{"compound": "hexagonal TaN (tantalum nitride)", "space_group": "P-6m2, no. 187", "system": "(11-20) slab, WC-type structure, 16.1 Å slab, with a stepped cut in a cell of 2.88 × 10.17 Å, on one of the slab's two faces, for the Ta atom 1.78 Å below the outermost atom", "method": "r²SCAN", "remark": "r2SCAN probably overstates the clean faces' magnetism", "net Bader charge [e]": 0.91, "shortest Ta-N interatomic distance [angstrom]": 1.981, "magnetic moment on the atom [μB]": 0.00}
{"compound": "trigonal Al3 Pd2", "space_group": "P-3m1, no. 164", "system": "(10-10) slab, D513 structure, 18.2 Å slab, cut between atomic planes 1.22 Å apart, with Al outermost on one side and Pd and Al on the other, reconstructed in a cell of 5.16 × 8.43 Å, on the side cut with Pd and Al outermost, for the Al atom 0.13 Å below the outermost atom", "method": "r²SCAN", "net Bader charge [e]": 1.49, "shortest Al-Pd interatomic distance [angstrom]": 2.512}
{"compound": "Ti2N", "space_group": "P42/mnm", "system": "(100) surface, anti-rutile-type structure, 19.7 Å slab, with a stepped cut in a cell of 3.02 × 9.87 Å, on one of the slab's two faces, for the N atom 1.32 Å below the outermost atom", "method": "r²SCAN", "remark": "r2SCAN probably overstates the clean faces' magnetism", "net Bader charge [e]": -1.85, "shortest N-Ti interatomic distance [angstrom]": 2.031, "magnetic moment on the atom [μB]": 0.01}
{"compound": "tetragonal ZrAl3 (zirconium trialuminide)", "space_group": "I4/mmm, no. 139", "system": "(101) slab, D023 structure, 15.6 Å slab, with a stepped cut in a cell of 8.00 × 9.06 Å at 77°, on one of the slab's two faces, for the Al atom 1.06 Å below the outermost atom", "method": "r²SCAN", "net Bader charge [e]": -0.35, "shortest Al-Al interatomic distance [angstrom]": 2.594}
{"compound": "hexagonal Al3 Ir1", "space_group": "P6_3/mmc, no. 194", "system": "(0001) slab, Na3As-type structure, 15.5 Å slab, with a stepped cut in a cell of 8.53 × 8.53 Å at 60°, on one of the slab's two faces, for the Ir atom 1.20 Å below the outermost atom", "method": "r²SCAN", "remark": "r2SCAN probably overstates the clean faces' magnetism; may depend on the slab's thickness", "net Bader charge [e]": -4.91, "shortest Ir-Al interatomic distance [angstrom]": 2.402}
{"compound": "cubic GaP (gallium phosphide)", "space_group": "F-43m, no. 216", "system": "(111) slab, 18.9 Å slab, with a stepped cut in a cell of 7.71 × 7.71 Å at 60°, on one of the slab's two faces, for the P atom 0.16 Å below the outermost atom", "method": "r²SCAN", "remark": "may depend on the slab's thickness", "net Bader charge [e]": -0.94, "shortest P-Ga interatomic distance [angstrom]": 2.395}
{"compound": "tetragonal SiO2 (silica)", "space_group": "P4_12_12, no. 92", "system": "(001) slab, α-cristobalite structure, 20.7 Å slab, cut between atomic planes 0.79 Å apart, with O outermost on both sides, reconstructed in a cell of 4.97 × 9.94 Å, for the O atom 1.04 Å below the outermost atom", "method": "r²SCAN", "remark": "may depend on the slab's thickness; the slab may have begun to change phase, so it may depend on the thickness", "net Bader charge [e]": -1.62, "shortest O-Si interatomic distance [angstrom]": 1.597}